First-principles data

ScZrBi intermetallic in I4/mmm | DFT-r2SCAN | formation energy per atom -0.59 eV atom⁻¹
Mg₂ScPd₂ intermetallic in C2/m | DFT (LDA) | formation energy per atom -0.63 eV atom⁻¹
Al₂RuPd intermetallic in Fm-3m | PET-OMAD-S (machine-learned potential) | formation energy per atom -0.79 eV atom⁻¹
SrZn₃In intermetallic in I4mm | SevenNet-l3i5 (machine-learned potential) | formation energy per atom -0.26 eV atom⁻¹
GeC₇ in P-43m | RPA@r²SCAN | formation energy per atom 0.68 eV atom⁻¹
Nb₅VIn₂ intermetallic in I4/mmm | PET-OMAD-S (machine-learned potential) | formation energy per atom 0.00 eV atom⁻¹
gold tin antimonide (Au₂SnSb) in R3m | DFT-r2SCAN | formation energy per atom -0.01 eV atom⁻¹
LaSCl in Pnma | DFT-PBEsol | formation energy per atom -2.34 eV atom⁻¹
CdZn₃STe₃ in Cm | DFT-HSE06 | formation energy per atom -0.66 eV atom⁻¹
calcium scandium tantalum oxide (Ca₂ScTaO₆) in P4/mmm | DFT (LDA) | formation energy per atom -3.45 eV atom⁻¹
CuZnBi intermetallic in F-43m | DFT (LDA) | formation energy per atom 0.13 eV atom⁻¹
SrCuGa intermetallic in P6₃/mmc | BEEF-vdW | formation energy per atom -0.29 eV atom⁻¹
ordered Sc₀.₅In₀.₅N in Amm2 | DFT-HSE06 | formation energy per atom -0.87 eV atom⁻¹
hexagonal NiCoP | MACE-MPA-0 (machine-learned potential) | formation energy per atom -0.49 eV atom⁻¹
barium lutetium bismuth oxide (Ba₂LuBiO₆) in Fm-3m | DFT (LDA) (remark: doubtful: it includes the strain energy of another functional's geometry) | formation energy per atom -2.82 eV atom⁻¹
scandium selenide (ScSe) in P-6m2 | DFT-PBEsol | formation energy per atom -1.61 eV atom⁻¹
CaAs₂O₆ in P-31m | DFT-r2SCAN | formation energy per atom -1.94 eV atom⁻¹
WPd2 in I4/mmm | RPA@r²SCAN | formation energy per atom 0.07 eV atom⁻¹
K₃BrCl₂F₆ in C2/m | DFT-PBEsol | formation energy per atom -1.77 eV atom⁻¹
magnesium tin nitride (MgSnN₂) in I4₁/amd | WC (remark: doubtful: it includes the strain energy of another functional's geometry) | formation energy per atom -0.38 eV atom⁻¹
YSAt in P2₁/m | DFT-PBEsol | formation energy per atom -1.74 eV atom⁻¹
magnesium gold boride (MgAu₃B) in Pm-3m | MACE-MPA-0 (machine-learned potential) | formation energy per atom -0.02 eV atom⁻¹
Sr₄Zn intermetallic in I4/mmm | PET-OMAD-S (machine-learned potential) | formation energy per atom -0.05 eV atom⁻¹
CdSiBr₆ in R-3 | DFT-r2SCAN | formation energy per atom -0.84 eV atom⁻¹